First-principles data

1. PbSe (space group Cmcm), (131) surface plane, PbSe-terminated, with PbSe beneath: r2SCAN+rVV10 surface energy per unit area 0.40 J/m2
2. Tl₂Fe₃S₄ (space group Ibam), (110) surface plane, Tl-terminated, with 2 S beneath: r2SCAN surface energy per unit area 0.55 J/m2
3. CaMnSb₂ (space group P4/nmm), (101) surface plane, Sb-terminated, with MnSb beneath: r2SCAN+rVV10 surface energy per unit area 0.79 J/m2
4. BaPt₄As₆ (space group C2/c), (110) surface plane, terminated by half a layer of Pt, with Pt beneath: r2SCAN surface energy per unit area 1.37 J/m2
5. Ca₄BiPO (space group I4mm), (100) surface plane, Ca₄BiPO-terminated, with Ca₄BiPO beneath: r2SCAN surface energy per unit area 0.86 J/m2
6. NbV₂B₄ (space group Immm), (011) surface plane, terminated by half a layer of Nb, with V beneath: r2SCAN surface energy per unit area 4.05 J/m2
7. CoNb₄S₈ (space group P6₃/mmc), (0001) surface plane, terminated by half a layer of Co, with 4 S beneath: r2SCAN surface energy per unit area 0.46 J/m2
8. C₇H₇KO₆S (space group P-1), (100) surface plane, H₂O₂-terminated, with 2 H beneath: r2SCAN+rVV10 surface energy per unit area 0.20 J/m2
9. Sr2NdBiO6 (space group P21/c), (11-3) surface, ending in O (out of 3 O) over 2 O (out of 3 O) and O: r2SCAN surface energy per unit area 1.03 J/m2
10. inverse perovskite Ca₃PbO, (100) surface plane, terminated by half a layer of Ca₂O, with CaPb beneath: r2SCAN (remark: The ionisation energy lies outside the usual range, so it may be wrong) surface energy per unit area 1.06 J/m2
11. Dy₃CoAlS₇ (space group P6₃), (10-10) surface plane, terminated by half a layer of Co, with S, S, S, Dy, Dy, S, AlS, Dy, S, S, S, S, Dy, AlS, S, Dy, Dy, S, S, S and 2 Co beneath: r2SCAN surface energy per unit area 0.65 J/m2
12. K3(CO3)F (space group R-3c), (0001) surface, ending in half a plane of F over K3CO3: r2SCAN surface energy per unit area 0.35 J/m2